Calculated properties

Q: What does r²SCAN+rVV10 give for the etch step (*Ge)2(*GeI)GeI + HF(g) → (*Ge)2(*GeI)GeF + HI(g) (HF replacing I) on mono-I-terminated Ge(100)-(2×1) (one I bonded to each dimer atom) (lateral cell area of 1.28 nm²)?
A: The ZPE(TS) − ZPE(adsorbed state) is -0.12 eV, the ZPE correction to ETS (referenced to separated reactants) is -0.08 eV, the change in zero-point energy on adsorption, before reaction is 0.03 eV and the ZPE correction to the reaction energy (separated reactants → separated products) is -0.07 eV.

Task: estimate the r²SCAN+rVV10 result for the etch step (*O)3SiF + HF(g) + NH3(g) → (*O)2SiF2 + *OH + NH3(g) (HF breaking the Si-O back bond, with NH3 as the proton's relay) on OH-covered amorphous SiO2 (4.1 nm⁻²) (bonded neighbors of one Si in the initial state: F (1.59 Å), O (1.60 Å), O (1.63 Å), O (1.63 Å), lateral cell area 1.45 nm²) (remark: one patch of a glass that a learned potential made; one site of one small amorphous model; the reference surface relaxed to a lower form; the surface is metastable, as it has a lower form).
Answer: ZPE(TS) − ZPE(adsorbed state) -0.05 eV, ZPE correction to ETS (referenced to separated reactants) 0.16 eV and ZPE correction to the reaction energy (separated reactants → separated products) 0.09 eV

Q: What does r²SCAN+rVV10 give for the etch step (*N)2(*NH)TiF + HF(g) → (*N)2TiF2···*NH2 (HF adding across the Ti-N back bond (to *NH); Ti in place of the reacting Si atom) on β-Si3N4(0001) with 6.0 × 10¹⁴ NH2/cm² and 6.0 × 10¹⁴ NH/cm² (periodic slab with a lateral area of 1.50 nm²)?
A: The ΔE_ZPE, adsorbed reactant to TS is 0.01 eV, the zero-point vibrational energy (ZPVE) contribution to the transition state energy relative to isolated reactants is 0.06 eV, the vibrational zero-point correction to ΔE_ads of the unreacted molecule is 0.05 eV and the change in zero-point energy from the separated reactants to the product is 0.15 eV.

Task: estimate the r²SCAN+rVV10 result for the etch step (*Si)2(*SiH)Si• + NF3(g) → (*Si)2(*SiH)SiF + NF2(g) (the dangling bond taking F from NF3) on (2×1)-reconstructed Si(100) surface with each dimer atom capped by a single H (periodic slab with a lateral area of 1.18 nm²).
Answer: ΔE_ZPE, adsorbed reactant to TS -0.04 eV, zero-point vibrational energy (ZPVE) contribution to the transition state energy relative to isolated reactants -0.03 eV, vibrational zero-point correction to ΔE_ads of the unreacted molecule 0.01 eV and ZPE correction to the reaction energy (separated reactants → separated products) -0.04 eV

Q: What does r²SCAN+rVV10 give for the reaction H(g) + H* → H2(g) (abstraction by a radical) at a surface N atom on H-terminated InN(000-1) (H-covered to 0.75 monolayer, 1.30 nm² periodic surface cell)?
A: The change in activation energy on including ZPE, with the adsorbed state as the initial state is -0.11 eV, the zero-point vibrational energy (ZPVE) correction to the TS energy, relative to the separated reactants is -0.04 eV, the zero-point vibrational contribution to ΔE_ads in the pre-reaction state is 0.06 eV and the ZPE correction to the reaction energy, separated reactants → separated products is -0.04 eV.

Task: estimate the r²SCAN+rVV10 result for the etch step CH3Cl(g) → CH3 (on 1 O) + Cl (on 1 Al), with the surface's O-Al and O-Al formed (CH3Cl breaking its C-Cl bond) on clean (0001) facet of α-Al2O3 (lateral cell area of 1.37 nm²).
Answer: ZPE(TS) − ZPE(adsorbed state) -0.02 eV, ZPE correction to ETS (referenced to separated reactants) 0.03 eV, change in zero-point energy on adsorption, before reaction 0.05 eV and zero-point vibrational energy correction to the reaction energy, separated reactants to product 0.09 eV